Cu2O24P6TeV3 (#1) by r²SCAN+U -> other spins edge below the valence band top 1.31 eV, other spins edge above the conduction band bottom 1.54 eV
AlFeV6 (#200) by r2SCAN -> log moment slope with log volume 4.59, hydrostatic bulk modulus 170 GPa
Co3TaTi2 (#74) by r2SCAN -> Curie temperature 503 K, mean field temperature 614 K, Curie Weiss temperature 610 K, magnon bandwidth 417 meV
HfMn9Ta2 (#166) by r2SCAN -> states at the Fermi level 0.65 per eV per atom